Calculated properties

zinc-blende GaAs (F-43m), Mo on Ga's site, net spin 2 μB at charge +1 and 1 μB at charge 0 / r²SCAN + one-dimensional multiphonon theory with HSE06 coupling (remark: the spin is unsure; other routes probably dominate; such values missed their lab check badly, and real capture can be far faster) / direct nonradiative multiphonon electron capture cross section at T = 300 K, initial charge state +1 1.2e-22 cm²